ferroelectric LiTaO3 in R3c, interstitial Au by DFT-HSE06 (remark: a lower state may be missing; spin-orbit coupling matters here, and is left out; a less sure level; less sure for a partly filled d or f shell; the host's gap is unsure; the guest may have taken a host atom's site; this method missed its lab check) => transition level above valence band (+3/+1) 2.15 eV, transition level below conduction band (+3/+1) 3.28 eV